Calculated properties

compound & symmetry & case & functional & remark & overall reaction energy per removed atom [eV] \\
\hline
(100) HfF$_4$ surface & - & reaction Hf* + 4 F* + 2 HCOOH(g) → Hf vacancy + HfF2(HCOO)2(g) + 2 HF(g) at a top Hf atom (originally bonded to 6 F), 1.52 nm^2 surface supercell & RPBE//r²SCAN+rVV10 & r2SCAN+rVV10 missed its lab check on which materials etch & 1.59 \\
F-covered amorphous Al$_2$O$_3$ (7.2 F atoms/nm²) & - & reaction Al* + 3 F* + NH3(g) → Al vacancy + AlF3(NH3)(g) at a top Al atom (originally bonded to 2 O and 2 F), 1.11 nm^2 surface supercell & ωB97M-V//r²SCAN+rVV10 & not checked against measurements; one patch of a glass that a learned potential made; the surface is metastable, as it has a lower form & 1.36 \\
β-ZrF4(100) & - & reaction Zr* + 4 F* + CH3OH(g) → Zr vacancy + ZrF3(OCH3)(g) + HF(g) at a top Zr atom (originally bonded to 6 F), 1.54 nm² cell & rev-vdW-DF2//r²SCAN+rVV10 & r2SCAN+rVV10 missed its lab check on which materials etch & 2.91 \\
fluorine-terminated bixbyite-type In$_2$O$_3$(111) with a F surface density of 3.4 nm⁻² & - & reaction In* + 3 F* + 2 HBr(g) → In vacancy + InFBr2(g) + 2 HF(g) at a top In atom (originally bonded to 3 O and 3 F), 1.78 nm^2 surface supercell & r²SCAN+rVV10 & this method missed its lab check on which materials etch & 4.93 \\
(10-14) MgCl$_2$ surface & - & reaction Mg* + 2 Cl* + 2 PMe3(g) → Mg vacancy + MgCl2(PMe3)2(g) at a top Mg atom (originally bonded to 5 Cl), 1.56 nm^2 surface supercell & HSE06-D3(BJ)//r²SCAN+rVV10 & not checked against measurements & 1.23 \\
F-terminated wurtzite ZnO(10-10) with 11.9 F/nm² & - & reaction Zn* + 2 F* + 2 C2H6(g) → Zn vacancy + Zn(C2H5)2(g) + 2 HF(g) at a top Zn atom (originally bonded to 4 F and 1 O), 1.34 nm^2 surface supercell & HSE06-D3(BJ)//r²SCAN+rVV10 & r2SCAN+rVV10 missed its lab check on which materials etch; the surface is metastable, as it has a lower form & 4.46 \\
bulk solid phase of HfO$_2$ & P21/c & etch reaction HfO2(s) + 4 Hacac(g) → Hf(acac)4(g) + 2 H2O(g) & ωB97M-V//r²SCAN+rVV10 & only r2SCAN+rVV10 has a lab check's verdict & -0.21 \\
bulk solid phase of LaF$_3$ & P-3c1 & etch reaction LaF3(s) + Hhfac(g) → LaF2(hfac)(g) + HF(g) & RPBE//r²SCAN+rVV10 & only r2SCAN+rVV10 has a lab check's verdict & 2.05 \\
α-AlF$_3$(01-12) with an added AlF$_3$ monomer & - & reaction Al* + 3 F* + 2 Al(CH3)3(g) → 3 AlF(CH3)2(g) at the added Al atom (originally bonded to 5 F), 1.92 nm^2 surface supercell & RPBE//r²SCAN+rVV10 & r2SCAN+rVV10 missed its lab check on which materials etch & 1.24 \\
fluorinated β-Ga$_2$O$_3$(010) with 11.6 F/nm² & - & reaction Ga* + 3 F* + 3 CH3SH(g) → Ga vacancy + Ga(SCH3)3(g) + 3 HF(g) at a top Ga atom (originally bonded to 3 F and 2 O), 1.37 nm^2 surface supercell & HSE06-D3(BJ)//r²SCAN+rVV10 & r2SCAN+rVV10 missed its lab check on which materials etch; the surface is metastable, as it has a lower form & 3.65 \\
bulk CoCl2 & R-3m & etch reaction CoCl2(s) + 2 CO(g) → CoCl2(CO)2(g) & ωB97M-V//r²SCAN+rVV10 & only r2SCAN+rVV10 has a lab check's verdict; another spin state is close in energy & 1.57 \\
F-covered amorphous HfO$_2$ (6.7 F atoms/nm²) & - & reaction Hf* + 4 F* + 2 Hacac(g) → Hf vacancy + HfF2(acac)2(g) + 2 HF(g) at a top Hf atom (originally bonded to 5 F and 1 O), 1.19 nm^2 surface supercell & rev-vdW-DF2//r²SCAN+rVV10 & r2SCAN+rVV10 missed its lab check on which materials etch; one patch of a glass that a learned potential made; the surface is metastable, as it has a lower form & 3.05 \\
bulk solid phase of YF$_3$ & Pnma & etch reaction YF3(s) + 2 H(Me2amd)(g) → YF(Me2amd)2(g) + 2 HF(g) (Me2amd = N,N'-dimethylacetamidinate) & rev-vdW-DF2//r²SCAN+rVV10 & only r2SCAN+rVV10 has a lab check's verdict & 4.59 \\
InF3(01-12) & - & reaction In* + 3 F* + 3 Si(CH3)3(OCH3)(g) → In vacancy + In(OCH3)3(g) + 3 SiF(CH3)3(g) at a top In atom (originally bonded to 6 F), 1.17 nm² cell & RPBE//r²SCAN+rVV10 & r2SCAN+rVV10 missed its lab check on which materials etch & 2.65 \\
(001) SnF$_4$ surface & - & reaction Sn* + 4 F* + 3 Hacac(g) → Sn vacancy + SnF(acac)3(g) + 3 HF(g) at a top Sn atom (originally bonded to 6 F), 1.65 nm^2 surface supercell & rev-vdW-DF2//r²SCAN+rVV10 & r2SCAN+rVV10 missed its lab check on which materials etch & 3.25 \\
bulk MnCl2 & R-3m & etch reaction MnCl2(s) + pyridine(g) → MnCl2(py)(g) (py = pyridine) & rev-vdW-DF2//r²SCAN+rVV10 & only r2SCAN+rVV10 has a lab check's verdict & 0.73 \\
5-coordinated surface site of ScF$_3$ (100) & - & reaction Sc* + 3 F* + 2 H(Me2amd)(g) → Sc vacancy + ScF(Me2amd)2(g) + 2 HF(g) (Me2amd = N,N'-dimethylacetamidinate) at a top Sc atom (originally bonded to 5 F), 1.62 nm^2 surface supercell & rev-vdW-DF2//r²SCAN+rVV10 & r2SCAN+rVV10 missed its lab check on which materials etch; the vacancy's form may be peculiar to r2SCAN+rVV10 & 5.53 \\
(10-14) NiCl$_2$ surface & - & reaction Ni* + 2 Cl* + THF(g) → Ni vacancy + NiCl2(THF)(g) at a top Ni atom (originally bonded to 5 Cl), 1.44 nm^2 surface supercell & r²SCAN+rVV10 & not checked against measurements & 2.36 \\